First-principles data

crystal, symmetry, system, theory, result
TaScLi2S4, "P2/m, monoclinic", "+3% strain along [010], no Poisson relaxation", GGA-PBE, mean NN distance 2.556 Å; minimum first-shell distance around Li 2.588 Å; longest Li–neighbour distance in the first coordination sphere 2.671 Å
TaInCa2O6, "I4/m, tetragonal", in the Sr2InTaO6 lattice, r²SCAN, mean NN distance 2.120 Å; mean bond length between the Ca site and its 8 nearest neighbours 2.693 Å
NiRu5Ti4, "P4/mmm, tetragonal", "(110) plane strained biaxially by -1.5%, remaining dimensions unchanged", GGA-PBEsol, mean NN distance 2.556 Å; minimum first-shell distance around Ru 2.508 Å; longest Ru–neighbour distance in the first coordination sphere 3.030 Å
InAl2Sc3N6, "P31m, trigonal", in the Ga3Al2InN6 lattice, GGA-PBEsol, mean NN distance 1.908 Å; mean bond length between the Sc site and its 4 nearest neighbours 1.997 Å
laffittite (HgAgAsS3), -, "(010) plane strained biaxially by +1.6%, remaining dimensions unchanged", r²SCAN, mean NN distance 2.349 Å; minimum first-shell distance around S 2.268 Å; longest S–neighbour distance in the first coordination sphere 2.996 Å
InSc3Y3N7, "R3m, rhombohedral", "(0001) plane strained biaxially by +1.5%, remaining dimensions unchanged", GGA-PBEsol, mean NN distance 2.347 Å; minimum first-shell distance around In 2.359 Å; longest In–neighbour distance in the first coordination sphere 2.361 Å
zirconium disulfide, -, ultrathin sheet, GGA-PBEsol, mean NN distance 2.550 Å; thickness excluding van der Waals radii 2.899 Å; a 3.633 Å; mean bond length between the S site and its 3 nearest neighbours 2.550 Å
SnMoO4, "Cmmm, orthorhombic", "[010], [100] shear strain component = +1.2%", GGA-PBE, mean NN distance 2.041 Å; minimum first-shell distance around O 2.005 Å; longest O–neighbour distance in the first coordination sphere 2.092 Å
Cd4Hg2Se3Te3, "P3m1, trigonal", in the Hg2Zn4Se3Te3 lattice, GGA-PBEsol, mean NN distance 2.579 Å; mean bond length between the Cd site and its 4 nearest neighbours 2.596 Å
ZrHf2S3Se3, "P3m1, trigonal", "(0001) plane strained biaxially by +1.5%, remaining dimensions unchanged", r²SCAN+D3(BJ), mean NN distance 2.614 Å; minimum first-shell distance around Hf 2.552 Å; longest Hf–neighbour distance in the first coordination sphere 2.677 Å
bismuth oxyselenide, "I4/mmm, tetragonal", "(001) plane strained biaxially by +1.6%, remaining dimensions unchanged", GGA-PBEsol, mean NN distance 2.527 Å; minimum first-shell distance around Bi 2.331 Å; longest Bi–neighbour distance in the first coordination sphere 2.331 Å
HfWO5, Pm, "+2.4% uniaxial strain along [001], other dimensions held", r²SCAN, mean NN distance 1.893 Å; minimum first-shell distance around Hf 1.964 Å; longest Hf–neighbour distance in the first coordination sphere 2.190 Å